DFT results

compound & system & method & remark & result \\
\hline
a-InGaZnO (In:Ga:Zn = 5:1:6) & O atom (neighbours Zn at 1.88 Å (which has 3 O), Zn at 1.95 Å (5 O), Zn at 2.03 Å (4 O), In at 2.18 Å (5 O)), defect-free quenched configuration #5, spectral broadening 1 eV, measured ZnO peak used as the energy calibration standard & r2SCAN with half a core hole & such values missed their lab check; a learned potential made the glass & photon energy at which the O K-edge absorption cross section first reaches 0.25 Mb 531.26 eV; E_centroid (O K-edge XAS, 528–548 eV) 539.08 eV; O K-edge XAS peak position (1st of 4 peaks) 532.6 eV; O K-edge NEXAFS peak energy (2nd peak out of 4) 536.5 eV; energy of the 3rd of 4 peaks in the O K-edge XAS spectrum 539.4 eV; O K-edge XAS peak position (4th of 4 peaks) 544.8 eV \\
non-crystalline Ga-Zn oxide of metal composition Ga:Zn = 2:1 & mean spectrum of 8 random O atoms, defect-free quenched configuration #3, spectral broadening 1 eV, measured ZnO peak used as the energy calibration standard & r2SCAN with half a core hole & such values missed their lab check; a learned potential made the glass & photon energy at which the O K-edge absorption cross section first reaches 0.25 Mb 532.69 eV; E_centroid (O K-edge XAS, 528–548 eV) 539.26 eV; oxygen K-shell absorption peak energy Ep (only peak) 538.3 eV \\